Pd5Si (space group C2/m) by r2SCAN (remark: metallic, and in good metals electrons carry most of the heat) → bulk over shear modulus 3.83, longitudinal sound speed 4.70 km/s, transverse sound speed 2.07 km/s, mean sound speed 2.33 km/s, Debye temperature 285 K, minimum lattice thermal conductivity 0.82 W/(m K)
Pd3AgSb (space group P2_1/m) by r2SCAN (remark: metallic, and in good metals electrons carry most of the heat) → bulk over shear modulus 5.89, longitudinal sound speed 3.88 km/s, transverse sound speed 1.44 km/s, mean sound speed 1.64 km/s, Debye temperature 191 K, minimum lattice thermal conductivity 0.58 W/(m K)